First-principles data

## cesium silver iron chloride double perovskite
r²SCAN results
transport spin polarization for the optimal current direction: 0.0 %
largest altermagnetic splitting between spin-up and spin-down bands: 0.00 eV
mean altermagnetic spin-splitting energy ⟨ΔE⟩: 0.000 eV

## tetragonal NiCo2O2F4 [P42/mnm, #136]
r²SCAN+U results
transport spin polarization for the optimal current direction: 0.0 %
largest altermagnetic splitting between spin-up and spin-down bands: 0.00 eV
mean altermagnetic spin-splitting energy ⟨ΔE⟩: 0.000 eV
E(lowest non-altermagnetic order) − E(lowest altermagnetic order): -7.2 meV per magnetic atom

## monoclinic RbCuCrF6 [C2, #5]
r²SCAN results
transport spin polarization for the optimal current direction: 0.0 %
largest altermagnetic splitting between spin-up and spin-down bands: 0.00 eV
mean altermagnetic spin-splitting energy ⟨ΔE⟩: 0.000 eV

## orthorhombic barium vanadium sulfide [Cmc21, #36]
r²SCAN+rVV10 results
transport spin polarization for the optimal current direction: 0.0 %
largest altermagnetic splitting between spin-up and spin-down bands: 0.00 eV
mean altermagnetic spin-splitting energy ⟨ΔE⟩: 0.000 eV
E(lowest non-altermagnetic order) − E(lowest altermagnetic order): -22.2 meV per magnetic atom

## orthorhombic CaFe3O5 [Cmcm, #63]
r²SCAN results
transport spin polarization for the optimal current direction: 0.0 %
largest altermagnetic splitting between spin-up and spin-down bands: 0.00 eV
mean altermagnetic spin-splitting energy ⟨ΔE⟩: 0.000 eV
E(lowest non-altermagnetic order) − E(lowest altermagnetic order): 2.2 meV per magnetic atom

## tetragonal KMnAs [P4/nmm, #129]
r²SCAN+rVV10 results
transport spin polarization for the optimal current direction: 0.0 %
largest altermagnetic splitting between spin-up and spin-down bands: 0.00 eV
mean altermagnetic spin-splitting energy ⟨ΔE⟩: 0.000 eV

## alpha-cobalt iodide [P-3m1, #164]
r²SCAN+U+rVV10 results
transport spin polarization for the optimal current direction: 0.0 %
largest altermagnetic splitting between spin-up and spin-down bands: 0.00 eV
mean altermagnetic spin-splitting energy ⟨ΔE⟩: 0.000 eV

## orthorhombic vanadium(II) fluoride [Pbca, #61]
r²SCAN+U+rVV10 results
transport spin polarization for the optimal current direction: 0.0 %
largest altermagnetic splitting between spin-up and spin-down bands: 0.00 eV
mean altermagnetic spin-splitting energy ⟨ΔE⟩: 0.000 eV
E(lowest non-altermagnetic order) − E(lowest altermagnetic order): -3.4 meV per magnetic atom

## tetragonal CuPdO2 [I41/amd, #141]
r²SCAN results
transport spin polarization for the optimal current direction: 38 %
largest altermagnetic splitting between spin-up and spin-down bands: 0.54 eV
mean altermagnetic spin-splitting energy ⟨ΔE⟩: 0.096 eV
E(lowest non-altermagnetic order) − E(lowest altermagnetic order): 20.7 meV per magnetic atom

## double perovskite Sr2ScReO6
r²SCAN results
transport spin polarization for the optimal current direction: 0.0 %
largest altermagnetic splitting between spin-up and spin-down bands: 0.00 eV
mean altermagnetic spin-splitting energy ⟨ΔE⟩: 0.000 eV
E(lowest non-altermagnetic order) − E(lowest altermagnetic order): -42.4 meV per magnetic atom

## zincochromite (zinc chromite)
r²SCAN+U results
transport spin polarization for the optimal current direction: 0.0 %
largest altermagnetic splitting between spin-up and spin-down bands: 0.00 eV
mean altermagnetic spin-splitting energy ⟨ΔE⟩: 0.000 eV
E(lowest non-altermagnetic order) − E(lowest altermagnetic order): -2.2 meV per magnetic atom

## MnMoN2 [Pbcm]
r²SCAN results
transport spin polarization for the optimal current direction: 0.0 %
largest altermagnetic splitting between spin-up and spin-down bands: 0.00 eV
mean altermagnetic spin-splitting energy ⟨ΔE⟩: 0.000 eV
E(lowest non-altermagnetic order) − E(lowest altermagnetic order): -216.0 meV per magnetic atom